Within PET-OMat-S (machine-learned potential), ordered V3Ge0.5Sn0.5 (space group No. 200) (at 6 GPa) is found to have a volume of 14 Å3/atom.

Within HSE06, SrPdF6 (space group R-3) is found to have a c33 of 33.15 GPa, a c44 of 20.93 GPa, a ν_VRH of 0.077, a speed of sound (longitudinal, polycrystalline) of 2.440 km s⁻¹, a polycrystalline transverse sound velocity of 1.652 km s⁻¹ and a Debye temperature from elastic constants of 209.9 K.